Calculated properties

According to r2SCAN meta-GGA, triclinic Tl3PS4 [P-1, no. 2] (remark: the crystal is unstable) has an energy release (−ΔE) on reactive uptake of O2 of 4.84 eV per molecule.
According to r2SCAN meta-GGA, orthorhombic Bi2S11 [Pmn21, no. 31] (remark: the crystal is unstable) has an energy release (−ΔE) on reactive uptake of O2 of 3.92 eV per molecule.
According to r2SCAN+rVV10, Pb7Hg3S10 [C2/m] (species: O2) has an energy release (−ΔE) on reactive uptake of O2 of 4.26 eV per molecule and a relative mass taken up as O2 in the first step of 18.9 %.
According to r2SCAN meta-GGA, orthorhombic Tl2CdSnS4 [Pmma, no. 51] (remark: the crystal is unstable) has an energy release (−ΔE) on reactive uptake of O2 of 4.14 eV per molecule.